A Rh substitutional on Si (site 1 of 2) in B3Si (space group Imma) (sublattice concentration 1/8) was studied in AM05 (remark: doubtful: it includes the strain energy of another functional's geometry), where its ΔE_sub equals 1.6 eV.

Within DFT-PBEsol, a Zn substitutional on In in Ti3Cu4In (space group P4/mmm) (sublattice concentration 1/4) is found to have a ΔE_sub of -0.1 eV.

Na substituting for Mn (next to 4 Co and 4 Mn) in Mn2CoAl (space group F-43m) (1 in 16) was studied in DFT-r2SCAN, where its ΔE_sub equals 2.7 eV.

Within vdW-DF3-opt1, an In substitutional on Pd (11-fold site) in Ca2Pd6Ga (space group C2/m) (sublattice concentration 1/24) (remark: doubtful: it includes the strain energy of another functional's geometry) is found to have a ΔE_sub of -0.3 eV.

Within BEEF-vdW, a Zr substitutional on Ca (next to 6 Au and 2 Pd) in Ca6PdAu5 (space group C2/m) (sublattice concentration 1/18) (remark: doubtful: it includes the strain energy of another functional's geometry) is found to have a ΔE_sub of 0.8 eV.

Pb substituting for As in La4BiAs2 (space group P21/m) (1 in 8) was studied in BEEF-vdW (remark: doubtful: it includes the strain energy of another functional's geometry), where its ΔE_sub equals 2.4 eV.

Zr substituting for Ti (site 1 of 2) in Ti4BiN2S (space group P-6m2) (1 in 16) was studied in DFT (LDA) (remark: doubtful: it includes the strain energy of another functional's geometry), where its ΔE_sub equals 0.1 eV.

Cl substituting for B (9-fold site) in Ta3B4 (space group Immm) (1 in 20) was studied in DFT-HSE06 (remark: doubtful: it includes the strain energy of another functional's geometry), where its ΔE_sub equals 6.7 eV.

Within DFT-r2SCAN, Te substituting for Se in CuSeO4 (space group C2/c) (1 in 6) (remark: doubtful) is found to have a ΔE_sub of -0.2 eV.

Within DFT-PBEsol, a Sn substitutional on Sb (site 1 of 3) in In5GaP3Sb3 (space group P3m1) (sublattice concentration 1/9) is found to have a ΔE_sub of 0.6 eV.

A Pt substitutional on Co (next to 7 Co, 6 Ge and 1 Ni) in Co5Ni2Ge4 (space group P3m1) (sublattice concentration 1/15) was studied in DFT-r2SCAN, where its ΔE_sub equals -0.3 eV.

N substituting for O (site 2 of 4) in IrBi3O7 (space group Cmcm) (1 in 28) was studied in SevenNet-l3i5 (machine-learned potential), where its ΔE_sub equals 2.6 eV.

A Hf substitutional on Sc in ScZrRuCo (space group P4mm) (sublattice concentration 1/8) was studied in DFT-PBEsol, where its ΔE_sub equals -0.1 eV.

A Tl substitutional on Hg in ordered Cd0.5Hg0.5Te (space group P3m1) (sublattice concentration 1/9) was studied in DFT-HSE06 (remark: doubtful: it includes the strain energy of another functional's geometry), where its ΔE_sub equals 0.6 eV.

A Cu substitutional on Zn in ZnAl (space group P4/mmm) (sublattice concentration 1/16) was studied in DFT-r2SCAN (remark: doubtful), where its ΔE_sub equals -0.3 eV.

Within DFT-PBEsol, a Ga substitutional on Fe in LaFeCN (space group P4/nmm) (sublattice concentration 1/8) (remark: doubtful: the cells may be in different spin or electronic states, so their differences needn't come from the stated change) is found to have a ΔE_sub of 1.9 eV.

Within DFT-r2SCAN, a Sc substitutional on Y in YIrZn (space group P31m) (sublattice concentration 1/9) is found to have a ΔE_sub of 0.1 eV.

An Ag substitutional on Cu (site 1 of 3) in Zr2NiCu3Si4 (space group P-4m2) (sublattice concentration 1/12) was studied in r2SCAN+SOC (remark: doubtful: it includes the strain energy of another functional's geometry), where its ΔE_sub equals 1.4 eV.

Within MACE-MPA-0 (machine-learned potential), an In substitutional on Ge (site 1 of 3) in La2Ni3AlGe4 (space group C222) (sublattice concentration 1/12) is found to have a ΔE_sub of 0.9 eV.

Within PET-OMat-S (machine-learned potential), a Bi substitutional on Te in K3TaSeTe3 (space group R3m) (sublattice concentration 1/12) is found to have a ΔE_sub of 2.2 eV.

Within DFT (LDA), a Sn substitutional on Pb in tetragonal perovskite PbTiO3 (sublattice concentration 1/8) (remark: doubtful: it relaxed to a cell whose proportions differ from the given one's by over 8%) is found to have a ΔE_sub of 0.3 eV.

Within DFT-r2SCAN, an Au substitutional on Ag in SrAgZn2In (space group C2) (sublattice concentration 1/5) is found to have a ΔE_sub of -0.9 eV.

A Zr substitutional on Ir in CuAu-type NbIr (sublattice concentration 1/16) was studied in r2SCAN+rVV10+SOC, where its ΔE_sub equals 1.3 eV.

A Ge substitutional on Si in pyrite-type SiN2 (sublattice concentration 1/8) was studied in DFT-r2SCAN (remark: doubtful), where its ΔE_sub equals 2.7 eV.

Within rev-vdW-DF2, a Cd substitutional on Sn in chalcopyrite ZnSnSb2 (sublattice concentration 1/8) (remark: doubtful: it includes the strain energy of another functional's geometry) is found to have a ΔE_sub of 0.5 eV.

A C substitutional on N (5-fold site) in Mg3N2 (space group P6_3/mmc) (sublattice concentration 1/28) was studied in DFT (LDA) (remark: doubtful: it includes the strain energy of another functional's geometry), where its ΔE_sub equals 5.5 eV.

A Na substitutional on Pb (site 3 of 3) in Pb5Sn3Te8 (space group Cmmm) (sublattice concentration 1/10) was studied in DFT-HSE06 (remark: doubtful: the cells may differ in a second way, such as a distortion that only some of them made, so their differences needn't come from the stated change), where its ΔE_sub equals -0.7 eV.

An Al substitutional on Ge in a sheet of SnGeTe3 (sublattice concentration 1/6) was studied in DFT-r2SCAN, where its ΔE_sub equals -0.7 eV.

A P substitutional on N (next to 4 Sc and 2 Y) in Y2Sc5AlN8 (space group C2/m) (sublattice concentration 1/16) was studied in SCAN+rVV10 (remark: doubtful: it includes the strain energy of another functional's geometry), where its ΔE_sub equals 3.6 eV.

Within PET-OMat-S+D3(BJ) (machine-learned potential), an As substitutional on Se in Zn4S2SeTe (space group I-4) (sublattice concentration 1/5) is found to have a ΔE_sub of 1.6 eV.

Within optB88-vdW, Cl substituting for Se (site 1 of 3) in Nb2W2S5Se3 (space group P1) (1 in 6) (remark: doubtful: it includes the strain energy of another functional's geometry) is found to have a ΔE_sub of 0.1 eV.

Within DFT-PBEsol, Fe substituting for Nb (7-fold site) in Nb5Se4 (space group I4/m) (1 in 15) is found to have a ΔE_sub of 1.3 eV.